First-principles data

## InGaZnO4 (amorphous), Ga atom (bonded to 4 O at 1.82 to 1.88 Å), quenched structure 6, no defects
LAK on r2SCAN geometries results
remark: such values missed their lab check; a learned potential made the glass; the sign means little, as η is near 1
⁷¹Ga quadrupole coupling constant (C_Q): -13.5 MHz

## methylated a-SiO2 slab modeling SiOCH, bearing 2.8 Si-CH3 groups and 1.4 OH groups per nm², reaction BuSH → SBu* + H* (by S-H scission, opening one of the surface's Si-O bonds; BuSH = butanethiol), 1.45 nm² supercell
rev-vdW-DF2//r2SCAN+rVV10 results
remark: r2SCAN+rVV10 missed its lab check on barriers; one patch of a glass that a learned potential made; the slab may have a lower form
energy barrier with respect to the adsorbed state: 1.45 eV
transition-state energy relative to the separated reactants: 0.70 eV

## isolated HfO2(110) slab of 5 cation layers cleaved from the bulk polar orthorhombic Pmn21 phase, reference cell for hkl: 3.4 × 5.1 × 3.8 Å, adsorbate loading per face: 4 H2O per 47 Å²
one-shot HSE06 on r2SCAN+rVV10 orbitals and geometries results
remark: not checked against measurements
ΔE vs. bulk m-phase (P21/c) and free H2O at 0 K: 58.1 meV per cation
energy of the parent bulk crystal relative to the bulk monoclinic (P21/c) phase: 136.2 meV per cation

## pristine Ru(0001) slab, band of the Ru-C stretch of CH bonded to two C and Ru (mixed with the skeletal bend at CH bonded to two C and Ru; the higher in wavenumber of 2 such; one mode per cell) at the reacting site after the step aniline → NHPh* + H* (aniline dissociates at a bond to H), cell area 1.0 nm²
PBEsol results
remark: such values missed their lab check in r2SCAN+rVV10; the product may have lower forms
harmonic vibrational wavenumber ν̃: 534 cm-1

## otherwise H-saturated Si(110) surface, band of the wag of NH2 bonded to Si (mixed with the motion of the slab's own bonds; one mode per cell) at the reacting site after the step NH3(g) → NH2* + H* (at two bonded surface atoms (bare Si and bare Si)), cell area 1.3 nm²
rev-vdW-DF2 results
remark: not checked against measurements; the product may have lower forms
IR intensity per cell with the field normal to the surface: 69 km/mol

## Cu [Fm-3m], adsorbed Cl* on the (111) facet, surface: vicinal (332) (unreconstructed), step: B (close-packed, triangular microfacet), terrace width: 11.7 Å, coverage: 1 Cl/7.6 Å of step, site: hcp at step, coordination: 1 Cu_edge + 2 Cu_terrace
PBEsol results
Δz above the unrelaxed step-edge atoms: 1.78 angstrom
lateral position relative to the bulk-terminated step edge (lower-terrace side positive): -1.31 angstrom
shortest Cl-Cu interatomic distance: 2.29 angstrom

## Mo [Im-3m], impurity-diffusion jump of one titanium atom into a neighboring molybdenum vacancy, jump vector (0.5, 0.5, 0.5) in fractional coordinates, jump length 2.73 Å
RPBE + a wind-force scattering model results
remark: the same calculation in r2SCAN missed its lab check; its sign is often wrong in transition metals
wind effective valence times resistivity, K, with the current parallel to the atomic jump (negative sign for a wind force along the electron flow): 66 μΩ cm